Calculated properties

scalar-relativistic r2SCAN gives an isolated pair of neutral Tc and I atoms (lowest electronic state found) an energy spacing of the two most stable electronic configurations identified at an interatomic distance of 0.45 Å of 0.78 eV, an energy spacing of the two most stable electronic configurations identified at an interatomic distance of 0.6 Å of 0.89 eV, an energy spacing of the two most stable electronic configurations identified at an interatomic distance of 0.7 Å of 0.17 eV, an energy spacing of the two most stable electronic configurations identified at an interatomic distance of 0.9 Å of 0.50 eV, an energy spacing of the two most stable electronic configurations identified at an interatomic distance of 1 Å of 0.34 eV and an energy spacing of the two most stable electronic configurations identified at an interatomic distance of 1.1 Å of 0.10 eV.
scalar-relativistic r2SCAN predicts that a two-atom system of uncharged Ni and Sn in free space (lowest electronic state identified) has an energy spacing of the two most stable electronic configurations identified at an interatomic distance of 2.2 Å of 0.32 eV.
scalar-relativistic r2SCAN gives a two-atom system of uncharged Rb and Tl in free space (lowest electronic state identified) an energy spacing of the two most stable electronic configurations identified at an interatomic distance of 0.35 Å of 0.90 eV, an energy spacing of the two most stable electronic configurations identified at an interatomic distance of 0.45 Å of 0.27 eV, an energy spacing of the two most stable electronic configurations identified at an interatomic distance of 0.5 Å of 0.17 eV, an energy spacing of the two most stable electronic configurations identified at an interatomic distance of 0.6 Å of 0.52 eV, an energy spacing of the two most stable electronic configurations identified at an interatomic distance of 0.7 Å of 0.70 eV and an energy spacing of the two most stable electronic configurations identified at an interatomic distance of 2 Å of 0.96 eV.
scalar-relativistic r2SCAN gives a two-atom system of uncharged Ba and Pb in free space (lowest electronic state identified) an energy spacing of the two most stable electronic configurations identified at an interatomic distance of 2.6 Å of 0.33 eV and an energy spacing of the two most stable electronic configurations identified at an interatomic distance of 2.8 Å of 0.01 eV.
scalar-relativistic r2SCAN gives a two-atom system of uncharged Kr and Tc in free space (lowest electronic state identified) an energy spacing of the two most stable electronic configurations identified at an interatomic distance of 3 Å of 0.13 eV.
scalar-relativistic r2SCAN predicts that an isolated pair of neutral Ne and P atoms (lowest electronic state found) has an energy spacing of the two most stable electronic configurations identified at an interatomic distance of 0.8 Å of 0.83 eV, an energy spacing of the two most stable electronic configurations identified at an interatomic distance of 0.9 Å of 0.88 eV, an energy spacing of the two most stable electronic configurations identified at an interatomic distance of 1.6 Å of 0.83 eV, an energy spacing of the two most stable electronic configurations identified at an interatomic distance of 1.8 Å of 0.05 eV and an energy spacing of the two most stable electronic configurations identified at an interatomic distance of 2 Å of 0.78 eV.
scalar-relativistic r2SCAN gives an isolated pair of neutral Be and Ba atoms (lowest electronic state found) an energy spacing of the two most stable electronic configurations identified at an interatomic distance of 1.2 Å of 0.05 eV, an energy spacing of the two most stable electronic configurations identified at an interatomic distance of 1.3 Å of 0.02 eV, an energy spacing of the two most stable electronic configurations identified at an interatomic distance of 1.4 Å of 0.01 eV, an energy spacing of the two most stable electronic configurations identified at an interatomic distance of 1.5 Å of 0.05 eV, an energy spacing of the two most stable electronic configurations identified at an interatomic distance of 1.6 Å of 0.13 eV and an energy spacing of the two most stable electronic configurations identified at an interatomic distance of 1.8 Å of 0.40 eV.
scalar-relativistic r2SCAN predicts that a two-atom system of uncharged Nb and Ba in free space (lowest electronic state identified) has an energy spacing of the two most stable electronic configurations identified at an interatomic distance of 1.6 Å of 0.27 eV, an energy spacing of the two most stable electronic configurations identified at an interatomic distance of 1.8 Å of 0.19 eV, an energy spacing of the two most stable electronic configurations identified at an interatomic distance of 2 Å of 0.01 eV, an energy spacing of the two most stable electronic configurations identified at an interatomic distance of 2.2 Å of 0.23 eV, an energy spacing of the two most stable electronic configurations identified at an interatomic distance of 2.4 Å of 0.30 eV and an energy spacing of the two most stable electronic configurations identified at an interatomic distance of 2.6 Å of 0.23 eV.